Computed values

With r2SCAN, we obtain for the (11-20) surface of Ti4GaC2As (space group P-6m2) (7.7 Å film) a mean distance to the nearest neighbour of 2.188 Å, a distance between the film's outermost nuclei of 7.220 Å and a shortest distance between two atoms of 1.996 Å.
Calculations on Ni12 W1 Zn3 (space group P4/mmm) with v2-sregTM yield a density of states within about 0.4 eV of the Fermi level of 0.796 states/eV per atom, a spin polarisation near the Fermi level of -33.37 % and a largest spin moment on one atom of 0.433 μB.
Calculations on a neutral Cs interstitial in Cs2MgCrH6 (space group P-3m1) (30-atom cell) with PBEsol+SOC yield a net spin moment of the cell of 5.001 μB, a largest spin moment on one atom of 1.680 μB and a largest orbital moment on one atom, in size of 0.009 μB.
With OFR2, we obtain for Ag1 F6 Pt1 (space group P-31c) a density of states within about 0.4 eV of the Fermi level of 0.768 states/eV per atom.
With PBEsol, we obtain for Cr1 Li2 Na1 O4 (space group I-42m) (remark: without LO-TO splitting) a highest zone-center phonon of 810 cm-1.
With LDA, we obtain for a (100) film of Y2Pd2In (about 8 Å thick, with Ge for the outermost Pd) a work function of 3.36 eV.
Calculations on In1 P1 Sr1 (space group P4/nmm) with PBEsol yield a bulk modulus of 40 GPa.
With LDA, we obtain for a neutral Sn monovacancy (VSn) in N2 P1 Sn1 Zr4 (space group P-6m2) (32-atom cell, from the pure elements) (remark: doubtful: it includes the strain energy of another functional's geometry) a formation energy of 2.60 eV.
Calculations on Mn2VGeN (space group I4/mcm) with PET-OMat-S (machine-learned potential) yield a volume of 11.3 Å³/atom.
Calculations on Bi incorporated on the Se sublattice (BiSe) in a sheet of ordered MoS₀.₅Se₀.₅Te (1 in 6) with r2SCAN+D3(BJ)-ATM (remark: doubtful) yield an ionization potential of 5.28 eV.
With HSE06, we obtain for Co1 Ir2 Pt1 (space group P4mm) a calculated band gap of 0.00 eV.
Calculations on Co2 Ni5 Pt2 (space group C2/m) with BLYP (remark: doubtful: it includes the strain energy of another functional's geometry) yield a formation energy of 0.00 eV/atom.